{"compound": "PbCl2-type CaF2", "system": "vacancy on the F sublattice, site 4c at 0.48 0.25 0.84", "method": "DD-RSH-CAM", "charge-state transition level (+/0) referenced to the VBM [eV]": 10.06, "charge-state transition level (+/0) under the CBM [eV]": 3.57, "charge-state transition level (0/−) referenced to the VBM [eV]": 11.19, "charge-state transition level (0/−) under the CBM [eV]": 2.43}
{"compound": "spinel Er2MgSe4", "system": "antisite Er on the Mg sublattice", "method": "DFT-HSE06", "remark": "4f levels left out", "charge-state transition level (+/0) referenced to the VBM [eV]": 2.15, "charge-state transition level (+/0) under the CBM [eV]": 0.03}
{"compound": "triclinic Ca2TiSnSi2O10", "space_group": "P-1", "system": "Al at the Sn position", "method": "DFT-HSE06", "charge-state transition level (+/0) referenced to the VBM [eV]": 1.15, "charge-state transition level (+/0) under the CBM [eV]": 3.89, "charge-state transition level (0/−) referenced to the VBM [eV]": 1.36, "charge-state transition level (0/−) under the CBM [eV]": 3.69}
{"compound": "orthorhombic Dy2OS2", "space_group": "Pnma", "system": "antisite O on the S sublattice, site 4c at 0.4 0.25 0.01", "method": "r²SCAN with HSE06 band edges", "remark": "4f levels left out", "charge-state transition level (+/0) referenced to the VBM [eV]": 0.23, "charge-state transition level (+/0) under the CBM [eV]": 2.90}
{"compound": "monoclinic YCo3O6", "space_group": "C2/m", "system": "interstitial O", "method": "DD-RSH-CAM", "remark": "further charges may be stable", "charge-state transition level (0/−) referenced to the VBM [eV]": 2.87, "charge-state transition level (0/−) under the CBM [eV]": 3.67, "charge-state transition level (−/2−) referenced to the VBM [eV]": 4.60, "charge-state transition level (−/2−) under the CBM [eV]": 1.94}
{"compound": "alpha-Al2O3", "system": "complex formed by Zn at the Al position and a vacancy on the O sublattice", "method": "DFT-r2SCAN", "charge-state transition level (2+/+) referenced to the VBM [eV]": -0.03, "charge-state transition level (+/0) referenced to the VBM [eV]": 2.95, "charge-state transition level (0/−) referenced to the VBM [eV]": 3.18}
{"compound": "zinc-blende InAs", "space_group": "F-43m", "system": "interstitial Zn", "method": "r²SCAN+rVV10 with HSE06 band edges", "charge-state transition level (2+/+) referenced to the VBM [eV]": 0.41, "charge-state transition level (2+/+) under the CBM [eV]": 0.01, "charge-state transition level (+/0) referenced to the VBM [eV]": 0.42, "charge-state transition level (+/0) under the CBM [eV]": 0.00}
{"compound": "hexagonal Sr3Ta6Si4O26", "space_group": "P-62m", "system": "P at the Si position", "method": "r²SCAN with HSE06 band edges", "charge-state transition level (+/0) referenced to the VBM [eV]": 4.70, "charge-state transition level (+/0) under the CBM [eV]": 0.01}
{"compound": "monoclinic YSc5N6", "space_group": "C2/m", "system": "vacancy on the N sublattice, site 4i at 0.26 0 0.74", "method": "r²SCAN with HSE06 band edges", "remark": "further charges may be stable; Its formation energy is below zero at every Fermi level, so either the crystal takes up this defect in bulk, or a competing phase that would limit it isn't listed", "charge-state transition level (3+/2+) referenced to the VBM [eV]": 0.12, "charge-state transition level (3+/2+) under the CBM [eV]": 0.84}
{"compound": "rhombohedral MgS", "space_group": "R3m", "system": "P at the S position, site 3a at 0 0 0.31", "method": "r²SCAN with HSE06 band edges", "charge-state transition level (0/−) referenced to the VBM [eV]": 2.04, "charge-state transition level (0/−) under the CBM [eV]": 2.49}
{"compound": "alpha-quartz SiO2", "system": "complex formed by Ga at the Si position and Sn at the Si position", "method": "DFT-r2SCAN", "charge-state transition level (0/−) referenced to the VBM [eV]": 0.88}
{"compound": "monoclinic Ag2Ti4O9", "space_group": "C2/m", "system": "F at the O position, site 4i at 0.48 0 0.14", "method": "DFT-HSE06", "remark": "further charges may be stable", "charge-state transition level (+/0) referenced to the VBM [eV]": 2.52, "charge-state transition level (+/0) under the CBM [eV]": 0.65}